Simulation summary

Calculations on tetragonal SrZn2Al2 (space group P4/mmm) with DFT-HSE06 yield a lowest optical phonon at the zone centre (negative if imaginary) of 130.4 cm⁻¹.